Compound	Symmetry	System	Theory	Remark	Result
amorphous In-Ga oxide (In:Ga = 3:1)	-	O atom (bonded to 3 In and 1 Ga at 1.86 to 2.30 Å), defect-free, quenched sample 2	DFT-r2SCAN	such values missed their lab check; a learned potential made the glass	¹⁷O quadrupolar coupling constant C_Q -1.91 MHz; EFG tensor asymmetry 0.88
transition state in the aqueous cleavage of the Ge-H bond of GeH(GeH3)2-H (a cluster model of germanium) by HF with H3O⁺	-	3 further explicit waters, etchant at 1 mol/L, its parts already together, direct path with no adduct; at this point: Ge-F forms, Ge-H breaks and 3 H transfers	B3LYP-D4/C-PCM	-	Ge–H_LG distance (LG: leaving group) 1.789 Å; unsigned wavenumber of the imaginary mode 734 cm^-1; length of the forming Ge–F bond 2.263 Å; ∠(incoming group···central atom–leaving group) 173 deg
gaseous OsS3	-	name: osmium trisulfide	ωB97M-V//ωB97X-D3(BJ)	-	proportion of Os 5d character in the vertically ionised molecular orbital 73 %; proportion of Os 6s character in the vertically ionised molecular orbital 19 %; proportion of S 3p character in the vertically ionised molecular orbital 8 %; root-mean-square (RMS) radius of the orbital from which the electron is removed in vertical ionization 1.3 Å
NH3 adsorbed on amorphous SiO2 with 4.1 Si-CH3 per nm²	-	coverage 0.69 per nm², intact	r²SCAN+rVV10	one small patch, and a learned potential made the glass	Q_Bader(adsorbate), net 0.00 e; ΔE_vac on adsorption 0.20 eV
splitting of CH3C(C)C(CC)CHCHCC* into co-products CCCHCHCCC* and CH3CC* on the (0001) face of ruthenium	-	-	harmonic transition-state theory on optB88-vdW//rev-vdW-DF2	the same calculation in rev-vdW-DF2 missed its lab check on barriers	log10 of the rate constant of the forward reaction in s⁻¹ at 200 °C 3.4; log10 of the rate constant of the forward reaction in s⁻¹ at 300 °C 5.2; log10 of the rate constant of the forward reaction in s⁻¹ at 400 °C 6.5; log10 of the reverse reaction rate per site in s⁻¹ at unit coverages and 300 °C 3.9
Ge-alloyed polar Pca2₁ Hf0.5Zr0.5O2 with Ge on 6.25% of cation sites	-	film orientation (001), biaxial strain +1%, one Hf15Zr15Ge2O64 SQS, switching path: uniform, polar ↔ spacer layer swap	DFT (LDA)	the same calculation in r2SCAN+rVV10 missed its lab check; real films switch at far lower fields	intrinsic coercive field for forward switching, from the steepest slope of the energy path 21.7 MV/cm; ideal coercive field from the steepest point of the switching energy profile, backward 23.7 MV/cm
Sn2Zr	Fddd	crystal structure from r²SCAN, cell edges a, b, c in order of increasing length	r²SCAN + SOC + Boltzmann transport with a constant mean free path	the same calculation in r2SCAN missed its lab check; the mean Hall coefficient's sign depends on the scattering that is assumed	initial slope dρ_H/dB of the ordinary Hall resistivity for B ∥ a at 295 K (negative if electron-like) 2.77 ×10⁻¹⁰ m³/C; ordinary Hall effect (OHE) coefficient in a weak b-axis magnetic field at 295 K (negative for electrons) 2.10 ×10⁻¹⁰ m³/C; ordinary Hall resistivity per unit field ρ_H/B at 295 K for weak B along c (negative for electron-like conduction) 0.791 ×10⁻¹⁰ m³/C; ordinary Hall coefficient R_0 in the weak-field limit at 295 K, averaged over directions (negative for electron-like carriers) 1.89 ×10⁻¹⁰ m³/C
HfO2	-	PKA on the O sublattice, monoclinic baddeleyite structure, axes a < b < c, β = 99°, bonded to 3 Hf, 192-atom cell at 0 K, kicked along [0.79 -1 0.68], 33° from pointing at a bonded neighbour, on a line that passes 1.0 Å from the O atom 2.6 Å ahead	r²SCAN molecular dynamics	this method missed its lab check in oxides; from the kinematics of one head-on collision with a free atom	kinematic threshold energy E_th of incident H ions for any lasting lattice damage 127 eV; kinematic threshold energy E_th of incident He ions for any lasting lattice damage 44.4 eV; kinematic threshold energy E_th of incident B ions for any lasting lattice damage 29.5 eV; kinematic threshold energy E_th of incident F ions for any lasting lattice damage 28.6 eV; kinematic threshold energy E_th of incident Ar ions for any lasting lattice damage 34.8 eV; kinematic threshold energy E_th of incident As ions for any lasting lattice damage 49.0 eV
cation–anion codoped Pca2₁ ZrO2 (Y on 3.12% of cation sites, F on 1.56% of anion sites)	-	stress-free cell, one SQS of composition Zr31YO63F, uniform +P to -P reversal, polar ↔ spacer layers	DFT-PBEsol	the same calculation in r2SCAN+rVV10 missed its lab check; real films switch at far lower fields	intrinsic coercive field for forward switching, from the steepest slope of the energy path 10.5 MV/cm; ideal coercive field from the steepest point of the switching energy profile, backward 8.7 MV/cm
single Hf adatom on suspended graphene containing a divacancy with its 4 edge atoms alternately replaced by N and O	-	at the first-order saddle point of the penetration path	r²SCAN+rVV10	-	d_⊥ from the sheet mid-plane 0.70 Å; Bader charge on the Hf atom 1.95 e; distance of closest approach between Hf and O atoms 1.89 Å; distance of closest approach between Hf and N atoms 2.11 Å; distance of closest approach between Hf and C atoms 2.30 Å; energy required to deform the sheet 5.41 eV
gas-phase reaction Se(NEt2)2 → Se(NHEt)(NEt2) + C2H4	-	-	PBE0-D3(BJ)	-	size of the imaginary frequency along the reaction coordinate at the transition state 1064 cm^-1; interatomic distance between carbon and hydrogen in the transition state, for the bond that breaks 1.716 Å; interatomic distance between nitrogen and carbon in the transition state, for the bond that breaks 1.543 Å; internuclear distance of the partially formed N-H bond in the activated complex 1.145 Å
the gas-phase ion-pair formation e⁻ + RhCl2Br → RhClBr⁺ + Cl⁻ + e⁻	-	-	B2GP-PLYP-D3(BJ)//ωB97X-D3(BJ)	not checked against measurements; a ground state's spin is unsure; spin-contaminated	thermodynamic threshold energy at 0 K 8.63 eV
the aqueous cleavage of the Si-O bond of Si(OSiH3)F2-OSiH3 (a cluster model of SiO2) by water (helped by HF)	-	3 further explicit waters, etchant at 1 mol/L, associative path	ωB97M-V/SMD//B3LYP-D4	this method missed its lab check	ΔG‡ at 25 °C (maximum rise in G from the reactants or any prior minimum) 58.4 kJ mol⁻¹; log10 k (Eyring, per bond, k in s⁻¹, 25 °C, 1 M etchant) 2.6; log k_2 (Eyring, per bond, k_2 in M⁻¹ s⁻¹, 25 °C, infinite dilution) 2.6
chlorinated (0001) surface of α-Al2O3 bearing 5.1 terminal chlorine atoms and 5.1 bridging OH groups per square nanometer	-	etch step *AlCl + HCl(g) → *AlCl-Cl + H (on 1 Cl) (HCl splitting its H-Cl bond), 1.37 nm² supercell	HSE06-D3(BJ)//r²SCAN+rVV10	not checked against measurements; other bonds change too; the product isn't quite the equation's	reverse activation energy 0.61 eV
magnesium-doped wurtzite ZnO (16.7% of cation sites)	-	(0001) film, ε_xx = ε_yy = +2%, single SQS cell (Zn40Mg8O48), single ferroelectric domain	DFT-r2SCAN	not checked against measurements	stiffness coefficient C11 201 GPa; stiffness coefficient C12 114 GPa; stiffness coefficient C13 104 GPa; stiffness coefficient C33 166 GPa; stiffness coefficient C44 46 GPa
amorphous Si3N4 with surface densities of 4.3 NH2 and 4.3 NH per nm²	-	tricarbonyl(cycloheptatriene)molybdenum adsorbed, supercell area 1.16 nm², p_gas = 10 Pa	transition-state theory on optB88-vdW//r²SCAN+rVV10	not checked against measurements; one patch of a glass that a learned potential made; the slab has a lower form	log10 θ_eq of the intact molecule at 250 °C, neglecting reactions -5.1